According to HSE06, BiLaO₆Te [P2₁2₁2₁, No. 19] has a calculated band gap Eg of 4.62 eV. At the PBEsol level, HfO₄Sn [Cmmm, No. 65] shows a shear modulus of 96 GPa and a modulus of elasticity of 248 GPa. According to a learned potential, harmonic, on a structure that the potential relaxed and DFT didn't, F₂MoO₂ [R3c, No. 161] has a MLIP-predicted lowest ω_opt(Γ) (< 0 if imaginary) of 56 cm-1, a highest Γ-point phonon frequency without LO-TO splitting (machine-learning potential) of 1032 cm-1, a lowest cell-doubling zone-boundary phonon frequency (MLIP, imaginary modes shown as negative) of 28 cm-1, an imaginary soft-mode frequency from an ML potential (most negative value, 0 if none) of 0 cm-1, a phonon ω_max (MLIP) of 1032 cm-1 and a mean phonon frequency ⟨ω⟩ (MLIP) of 379 cm-1. At the r2SCAN level, ZnBe4Te5 [R3m] shows a calculated band gap Eg of 2.10 eV. At the Boltzmann equation in r²SCAN level, Ca2Si5N8 [Cc] shows a coherence fraction κC/(κP + κC) at 300 K from r2SCAN BTE calculations of 11.07 %, a ratio of κL in the most conductive direction to that in the least conductive at 300 K (Boltzmann transport, r²SCAN) of 1.69, a minimum over directions of the r2SCAN lattice thermal conductivity (LTC) at 300 K of 4.40 W m-1 K-1, a mean relative phonon linewidth at 300 K (BTE, r2SCAN) of 1.28 % and a direction-averaged lattice contribution to the thermal conductivity at 300 K from Boltzmann transport theory at the r2SCAN level of 6.25 W m-1 K-1. According to HSE06, Ag3NOF10 [P1] has a calculated direct band gap of 2.76 eV. According to r²SCAN+rVV10, Ca₄O₅Sn [I4/m, No. 87] has a calculated density of 4.19 g/cm3, a decomposition energy (negative if stable) of 160 meV per atom and a cohesion energy of 5.45 eV per atom. At the HSE06 level, spinel Ga₂O₄Zn (temperature: 300) shows a HSE06 lattice thermal conductivity κ_lat in the c direction at 300 K from the phonon Boltzmann equation of 23.35 W m-1 K-1. As measured, Ga2O4Zn (Fd-3m) has a thermal conductivity of 22.13 W/(m K) (spinel, single crystal, 298 K). According to r2SCAN, BiCo₂HfSnTa [P-4m2, No. 115] has a formation enthalpy of -0.26 eV per atom. At the r2SCAN level, Cs₄Ga₃Sb₁₃Zn₇ [R3c, No. 161] shows a calculated density of 5.71 g/cm3, a decomposition energy (negative if stable) of -5 meV per atom and a cohesion energy of 2.35 eV per atom. At the PBEsol level, HfIr6InB [F-43m] shows a B0 of 290 GPa. At the Boltzmann equation in the hybrid HSE06, with Al's mass set to 88.9 level, AlO₄V [Cmcm, No. 63] (temperature: 300, mass of: Al, mass: 88.9) shows a direction-averaged lattice thermal conductivity κ_lat at 300 K from the HSE06 phonon BTE with one element's atomic mass altered of 14.82 W m-1 K-1, a κL along the highest-κL direction with one element's mass modified (BTE, HSE06, 300 K) of 17.59 W m-1 K-1, a HSE06 Boltzmann-transport lattice thermal conductivity κl along the poorest-conducting direction at 300 K after mass substitution on one element of 12.28 W m-1 K-1, a ratio of maximum to minimum directional lattice thermal conductivity at 300 K from the Boltzmann transport equation with HSE06 and a modified atomic mass for one element of 1.43, a mean lattice thermal conductivity κl at 300 K from HSE06 Boltzmann transport, with all elements monoisotopic and one assigned a different mass of 14.83 W m-1 K-1 and a mean frequency-normalised phonon broadening at 300 K from HSE06 Boltzmann transport with one element's atomic mass artificially changed of 1.40 %. At the r2SCAN level, YSc(BO3)2 [R-3] shows a high-frequency dielectric constant of 3.39, a min. optical phonon freq. (Γ point) of 135 cm-1 and a top of the phonon spectrum at Γ with the LO–TO correction applied of 1380 cm-1. According to HSE06, O₉Ta₂Ti₂ [Cmmm, No. 65] has a calculated band gap Eg of 3.08 eV. According to HSE06, Al₂PbS₄ [Cccm, No. 66] has a net spin moment of 0.00 Bohr magnetons per atom. According to a fit to the RPA's screening (on r²SCAN's bands), SiOSe [I212121] has a screening parameter of 1.22 Å⁻¹. According to the Boltzmann equation for a metal (r²SCAN, scaled by Ziman's formula, with PBEsol's spin-orbit correction), CSe₂Ta₂ [P-3m1, No. 164] (spin-orbit: if heavy) has a Ziman resistivity ρe-ph at T = 77 K (r²SCAN plus SOC correction, if any) of 8.98 μΩ-cm. According to r²SCAN+rVV10, InAsS4 [I-4] has a lattice contribution to the thermal conductivity along a at 300 K (Boltzmann transport, r2SCAN functional) of 2.19 W m-1 K-1, a component of the lattice thermal conductivity tensor along b at 300 K (DFT-r2SCAN, BTE) of 2.19 W m-1 K-1, a lattice thermal conductivity κL in the c direction at 300 K from the phonon BTE with the r2SCAN functional of 3.37 W m-1 K-1, a MFP below which phonons contribute 50% of κ_lat at 300 K (r²SCAN, BTE) of 32.9 nm, a directionally averaged lattice thermal conductivity κl at 300 K for a monoisotopic composition (Peierls–Boltzmann equation, r2SCAN) of 2.60 W m-1 K-1 and a Γ_4ph/Γ_total of heat-carrying phonons at 300 K (r2SCAN, BTE) of 12.0 %. At the r²SCAN+rVV10 level, C₂CdN₄Zn [I-42d, No. 122] shows a formation enthalpy of -0.06 eV per atom. At the r2SCAN level, Ba4Ca2NdAgHf8O24 [P1] shows a shear modulus of 95 GPa and a modulus of elasticity of 239 GPa. At the r²SCAN+U, from the elastic constants level, O₁₂Tl₅V₃ [C2/c, No. 15] shows a polycrystalline longitudinal sound velocity of 3.75 km/s, a transverse elastic wave velocity vt of the polycrystalline material of 1.92 km/s and a ΘD (elastic) of 254 K. According to LAK, CaP₂Si [I-42d, No. 122] has a calculated density of 2.42 g/cm3 and a decomposition energy (negative if stable) of 25 meV per atom. At the r²SCAN+rVV10 level, VO(OH) [Cmc21] (temperature: 300) (remark: without scattering by spins) shows a r2SCAN Boltzmann-transport lattice thermal conductivity κl along the best-conducting direction at 300 K of 27.47 W m-1 K-1, a directionally averaged lattice thermal conductivity κl at 300 K for a monoisotopic composition (Peierls–Boltzmann equation, r2SCAN) of 19.76 W m-1 K-1, a lattice contribution to the thermal conductivity along a at 300 K (Boltzmann transport, r2SCAN functional) of 27.47 W m-1 K-1, a component of the lattice thermal conductivity tensor along b at 300 K (DFT-r2SCAN, BTE) of 5.51 W m-1 K-1 and a lattice thermal conductivity κL in the c direction at 300 K from the phonon BTE with the r2SCAN functional of 26.22 W m-1 K-1. According to HSEsol, of the electrons alone, at long wavelengths, defect chalcopyrite Al₂HgTe₄ has a birefringence δ of 0.047 and a refractive index of 2.831.